DFT results

r2SCAN molecular dynamics gives the recoil ejection of Mo from the surface of clean Mo(211) (single MD trajectory, 9.333 eV outward normal recoil of Mo (12 Mo-Mo surface bonds, depth 1.05 Å below the top atom), cell area 0.97 nm², 0 K) an E_⊥(Mo) at t = 107.24 fs of 2.57 eV, an E_⊥(Mo) at t = 132.96 fs of 1.74 eV, an E_⊥(Mo) at t = 164.48 fs of 1.14 eV, an E_⊥(Mo) at t = 200.41 fs of 0.79 eV and an E_⊥(Mo) at t = 242.41 fs of 0.60 eV.